First-principles data

crystal  space group  case  functional  remark  direction-averaged hole mass mh (harmonic mean) [mₑ]
As2BGa2P  Imm2  -  DFT-PBEsol  doubtful: the gap is so narrow that the bands may be inverted  0.174
C8H8OS2  P-1  -  rVV10  doubtful  5.816
Y3GaO6  Cmc21  -  HLE17  doubtful  2.167
BaCuSeF  P4/nmm  -  TASK  doubtful  1.033
SiCl3At  Pmn21  on the lattice of SiBr3At  r2SCAN+D3(BJ)  doubtful  3.136
Cd2SbPO6  Cmcm  on the lattice of Mg2SbPO6  DFT (r2SCAN)  doubtful  1.675
BrCl3Cs2Sn  I4mm  -  r2SCAN+D3(BJ)  -  0.212
Ba3O9Ti2Zr  Amm2  P = 3 GPa  DFT (r2SCAN)  doubtful  1.404